We ran PBEsol on Hf6SiBi2 in P31m and found that its average DOS within approximately ±0.4 eV of the Fermi level is 0.593 states/eV per atom.
When Zn on the Cu site (next to 6 Cu and 6 Ti) in TiCuAl2 in R-3m (1 in 8) is calculated with HISS (remark: doubtful: the average over energy may be far from the value at the Fermi level itself, and can even change the other way), the average DOS within approximately ±0.4 eV of the Fermi level is 0.547 states/eV per atom.